Computed values

The (11-21) surface of GdPdCd (space group P-62m) was studied in r²SCAN, where its specific surface energy equals 1.03 J m⁻².
The (111) surface of Hf2MoIn (space group Fm-3m) was studied in r²SCAN, where its specific surface energy equals 2.03 J m⁻².
a (110)-oriented ErPt7 surface (space group Fm-3m) was studied in r²SCAN, where its specific surface energy equals 1.77 J m⁻².
a (105)-oriented TlAc4Te3 surface (space group I4/mmm) was studied in r2SCAN+rVV10, where its specific surface energy equals 0.81 J m⁻².
Within r²SCAN, a (010)-oriented TlSrO2 surface (space group Cmmm) is found to have a specific surface energy of 0.56 J m⁻².
a (130)-oriented Mg3(AsO4)2 surface (space group Cmce) was studied in r2SCAN+U, where its specific surface energy equals 0.99 J m⁻².
a (01-14)-oriented Ba6Ru3O12Cl2 surface (space group P-3m1) was studied in r²SCAN, where its specific surface energy equals 0.52 J m⁻².
a (110)-oriented Heusler Co2MnSb surface (space group Fm-3m) was studied in r²SCAN, where its specific surface energy equals 1.60 J m⁻².
Within r²SCAN, a (110)-oriented Al4Si surface (space group I4/m) is found to have a specific surface energy of 0.87 J m⁻².
a (211)-oriented Be15GaSn16P32 surface (space group P-4) was studied in r²SCAN, where its specific surface energy equals 1.00 J m⁻².
a (001)-oriented Ag2MgSiTe4 surface (space group I-42m) was studied in r2SCAN+rVV10 (remark: may be polar), where its specific surface energy equals 0.87 J m⁻².
Within r²SCAN, a (311)-oriented ZnAl3 surface (space group Pm-3m) is found to have a specific surface energy of 1.02 J m⁻².
a (101)-oriented Co5Al6 surface (space group Immm) (no spin) was studied in PBEsol, where its specific surface energy equals 2.45 J m⁻².
Within r2SCAN+rVV10, a (114)-oriented NaIn3As2Se2 surface (space group P-4m2) is found to have a specific surface energy of 0.56 J m⁻².
Within r²SCAN, a (110)-oriented ScHfAlSi2 surface (space group Imm2) is found to have a specific surface energy of 1.55 J m⁻².
a (100)-oriented Cu5Au6 surface (space group Immm) was studied in LDA, where its specific surface energy equals 1.55 J m⁻².